Cl* on Si-terminated CoSi₂(111) with CH₂CHCH₂* preadsorbed at a coverage of 6.3 nm⁻², surface cell area 1.12 nm² by r2SCAN+rVV10//rev-vdW-DF2 (remark: the same calculation in rev-vdW-DF2 missed its lab check on clean surfaces; the surface itself rearranges; the layer rearranges into a higher form than its reference, and a lower one may exist; the search may have missed a lower arrangement of the layer) => adsorption energy (negative if bound) -3.16 eV, change in adsorption energy from the clean surface (positive if weaker) 0.21 eV
N₂O on Si(100)-(2×1) bearing an OH–H pair on every dimer in the same-side (non-alternating) arrangement along the row, molecularly adsorbed at 0.85 per nm² by ωB97M-V//r2SCAN+rVV10 (remark: not checked against measurements; at best metastable, as a reacted form is lower in r2SCAN+rVV10) => adsorption energy (negative if bound) -0.26 eV
PhSH adsorbed on bare Ru(0001), molecularly adsorbed at 0.99 per nm² by rev-vdW-DF2 (remark: the same calculation in r2SCAN+rVV10 missed its lab check; at best metastable, as a reacted form is lower in r2SCAN+rVV10) => adsorption energy (negative if bound) -3.25 eV
AlHMe2 adsorbed on amorphous Al2O3 with 7.2 OH per nm², molecularly adsorbed at 0.90 per nm² by RPBE-D3//r2SCAN+rVV10 (remark: not checked against measurements; one small patch, and a learned potential made the glass; counts from the monomer, though the vapour can be largely dimers; the surface is metastable, as it has a lower form; a bond of the surface opens) => adsorption energy (negative if bound) -1.77 eV
EtSH adsorbed on fluorinated bixbyite Y2O3(111), with 3.1 bridging F per nm², molecularly adsorbed at 0.52 per nm² by r2SCAN+rVV10 (remark: not checked against measurements; at best metastable, as a reacted form is lower in r2SCAN+rVV10) => adsorption energy (negative if bound) -1.01 eV
EtSH adsorbed on bare wurtzite ZnO(10-10), molecularly adsorbed at 0.75 per nm² by ωB97M-V//r2SCAN+rVV10 (remark: not checked against measurements; at best metastable, as a reacted form is lower in r2SCAN+rVV10) => adsorption energy (negative if bound) -1.16 eV
AlMe2Cl adsorbed on amorphous SiO2 with 2.1 OSiMe3 and 2.1 OH per nm², molecularly adsorbed at 0.69 per nm² by ωB97M-V//r2SCAN+rVV10 (remark: not checked against measurements; distant slab atoms move, so it may depend on the cell's size; one small patch, and a learned potential made the glass; counts from the monomer, though the vapour can be largely dimers; the surface is metastable, as it has a lower form) => adsorption energy (negative if bound) -1.40 eV
HfI₄ on bare TiO₂ anatase (101), molecularly adsorbed at 0.86 per nm² by HSE06-D3//r2SCAN+rVV10 (remark: not checked against measurements) => adsorption energy (negative if bound) -3.22 eV
O₂ on a β-Si₃N₄(0001) substrate with NH₂ and NH areal densities of 6.0 and 6.0 nm⁻², respectively, molecularly adsorbed at 0.67 per nm² by ωB97M-V//r2SCAN+rVV10 (remark: not checked against measurements) => adsorption energy (negative if bound) -0.12 eV
SiMe3Cl adsorbed on bare TiN(111), ending in Ti, molecularly adsorbed at 1.08 per nm² by rev-vdW-DF2 (remark: the same calculation in r2SCAN+rVV10 missed its lab check; at best metastable, as a reacted form is lower in r2SCAN+rVV10) => adsorption energy (negative if bound) -0.97 eV
CHF₃ adsorbed at the fluorinated (1̄11) face of monoclinic HfO₂, 18.3 F per square nanometre, molecularly adsorbed at 0.76 per nm² by r2SCAN+rVV10 (remark: not checked against measurements; the surface is metastable, as it has a lower form) => adsorption energy (negative if bound) -0.43 eV
SiMe3(NMe2) adsorbed on bare cubic TaN(100), distorted, coverage 0.65 per nm², intact by RPA@PBEsol//r2SCAN+rVV10 (remark: not checked against measurements; the thin slab distorts; the surface is metastable, as it has a lower form; at best metastable, as a reacted form is lower in r2SCAN+rVV10) => adsorption energy (negative if bound) -1.07 eV
atomic F adsorbed on Si0.5Ge0.5(100)-(2×1), with one Cl on each dimer atom, coverage of 0.82 nm⁻² by rev-vdW-DF2//r2SCAN+rVV10 (remark: not checked against measurements; one random arrangement of the alloy; a bond of the surface opens) => adsorption energy (negative if bound) -4.16 eV, adsorption energy (against half a free F2 molecule) -2.98 eV
Ir(CH₂CHCH₂)(CO)₃ adsorbed on the Ir(111) surface by r2SCAN+rVV10//rev-vdW-DF2 (remark: the same calculation in rev-vdW-DF2 missed its lab check; a bond is so stretched that an adsorbate may be little more than its pieces; a ligand is bound by another atom than usual; some starts fell apart, so it may be short-lived) => adsorption energy (negative if bound) -4.57 eV, formation energy (against Ir(s), CH4(g), H2O(g) and H2(g)) 6.33 eV
Si(CH3)3(N(C(CH3)(NCH(CH3)2))(CH(CH3)2)) adsorbed on Cu(111) by r2SCAN+rVV10//rev-vdW-DF2 (remark: the same calculation in rev-vdW-DF2 missed its lab check) => adsorption energy (negative if bound) -1.09 eV, formation energy (against CH4(g), NH3(g), SiH4(g) and H2(g)) 7.14 eV
O₃ adsorbate on a clean GaN(101̄0) substrate, molecularly adsorbed at 1.01 per nm² by ωB97M-V//r2SCAN+rVV10 (remark: not checked against measurements; at best metastable, as a reacted form is lower in r2SCAN+rVV10) => adsorption energy (negative if bound) -2.93 eV